- Ga2Te2Se [Cc], temperature: 600, bands: hse06, carriers: electrons, doping: 19: AMSET without the carriers' screening of phonons (r²SCAN's bands fitted to HSE06's, with spin-orbit coupling) μ_e (AMSET, 600 K) 40 cm² V⁻¹ s⁻¹, AMSET electron mobility along the second-best axis at 600 K 49 cm² V⁻¹ s⁻¹, POP share of the total electron scattering rate at 600 K (pure crystal) 93 %, Fröhlich scattering rate for electrons in the pristine material at 600 K 104.2 per ps, electron mobility at n = 10¹⁹ cm⁻³ and 600 K (AMSET) 33 cm² V⁻¹ s⁻¹, AMSET n-type conductivity at 600 K for n = 10¹⁹ cm⁻³ 52 S/cm
- ScSI [Pmmn]: AMSET without the carriers' screening of phonons (r²SCAN's bands fitted to HSE06's, with spin-orbit coupling) μ_e (AMSET, 600 K) 2 cm² V⁻¹ s⁻¹, n-type PF_max at 600 K calculated with AMSET 12.2 μW/(cm K²), AMSET thermopower at n = 10¹⁹ cm⁻³ and T = 600 K -608 μV K⁻¹, peak n-type ZT at 600 K with an assumed lattice thermal conductivity 0.57, AMSET electron mobility along the second-best axis at 600 K 1 cm² V⁻¹ s⁻¹, Fröhlich scattering rate for electrons in the pristine material at 600 K 439.1 per ps
- chalcopyrite CuGaS2 [I-42d, No. 122]: AMSET without the carriers' screening of phonons (r²SCAN's bands fitted to HSE06's, with spin-orbit coupling) μ_e (AMSET, 600 K) 155 cm² V⁻¹ s⁻¹, n-type PF_max at 600 K calculated with AMSET 6.2 μW/(cm K²), AMSET thermopower at n = 10¹⁹ cm⁻³ and T = 600 K -192 μV K⁻¹, peak n-type ZT at 600 K with an assumed lattice thermal conductivity 0.30, AMSET electron mobility along the second-best axis at 600 K 152 cm² V⁻¹ s⁻¹, Fröhlich scattering rate for electrons in the pristine material at 600 K 46.2 per ps